1. HfCl4 on the α-cristobalite SiO2(101) facet with 4.9 Cl atoms per nm², non-dissociative adsorption, θ = 0.61 nm⁻²: r2SCAN+rVV10 E_def(surface) 0.04 eV, adsorbate contribution to the deformation energy 0.10 eV, adsorbate-slab interaction energy, excluding deformation energies -0.51 eV, adsorption energy contribution from nonlocal vdW correlation -0.33 eV, zero-point energy change upon adsorption (ΔZPE) 0.01 eV, highest harmonic vibrational frequency of the adsorbate 390 1/cm
2. interstitial hydrogen in amorphous Ga2O3, q = +1, hydroxyl site: O coordinated by Ga (1.83 Å), Ga (1.94 Å), next O 1.54 Å away from H: r²SCAN (remark: a learned potential made the glass; this method's wavenumbers just missed their lab check) harmonic O-H stretching frequency 2868 1/cm, O–H bond length 1.006 Å, Bader atomic charge of H 0.63 e
3. dissociation of adsorbed CH3CH2CH2CH3 into CH3CH2CH2CH2* and H* on Si-terminated Mo3Si(110): rev-vdW-DF2 (remark: this method missed its lab check; the barrier may be too low, as DFT didn't follow the whole path) forward activation barrier from the adsorbed reactant 1.10 eV, Ea,app (from the gas-phase reactant) 0.68 eV
4. dissociation of adsorbed CHOH into COH* and H* on Al-terminated θ-CuAl2(001): RPBE//rev-vdW-DF2 forward activation barrier from the adsorbed reactant 1.67 eV
5. monoclinic (P21/c) ZrO2 with La on 6.25% of the cation sites, Si on 3.12% of the cation sites and compensating vacancies on 1.56% of the O sites, stress-free, one quasi-random Zr29La2SiO63 cell: PBEsol (remark: not checked against measurements; the monoclinic phase is strongly distorted) total energy difference with respect to the polar Pca2_1 polymorph -31.3 meV per formula unit
6. non-crystalline Zn2SiO4, reaction Si-O + HF → Si-F + H-O of one molecule with one Si-O bond, at one 1.63 Å bond picked as typical, with the attacked Si bonded to 4 O, and the leaving O to 1 Si and 2 Zn at angles of 122° and 129° to the bond, in the product: r2SCAN+rVV10 (remark: a learned potential made the glass; other bonds change too) Si–O distance for the scissile bond (attacked to departing atom) 3.21 Å, Si–F_mol distance at the attacked Si 1.61 Å, internuclear distance r from the transferred H to the F of the attacking molecule 2.21 Å, d(O_leaving–H_transferred) 0.98 Å
7. wurtzite AlN [P63mc], Ge on Al's site next to interstitial N, in its lowest form at each charge: r²SCAN (remark: not checked against measurements) minimum principal component of the elastic dipole tensor, charge state +1, Fermi level at the valence band maximum (positive for expansion) 10.5 eV, intermediate principal value of the elastic dipole tensor (positive = expansive) for charge state +1, Fermi level at the VBM 13.2 eV, maximum eigenvalue of the elastic dipole tensor Pij for q = +1 and EF = E_VBM (positive = expansive) 23.5 eV
8. amorphous InGaZnO4 surface with OH at an areal density of 6.9 nm⁻², C atom (bonded to 2 H, C and Ga; one of 3 alike) of intact adsorbed GaEt3, coverage = 0.86/nm2: r2SCAN ΔSCF on r2SCAN+rVV10 geometries (remark: not checked against measurements; one small patch, and a learned potential made the glass; the surface is metastable, as it has a lower form) core-level C 1s binding-energy shift (relative to C bonded to 2 H, C and Ga in gaseous GaEt3) -1.33 eV, initial-state part of the C 1s shift (relative to C bonded to 2 H, C and Ga in gaseous GaEt3) -0.48 eV, final-state (screening) part of the C 1s shift (relative to C bonded to 2 H, C and Ga in gaseous GaEt3) -0.85 eV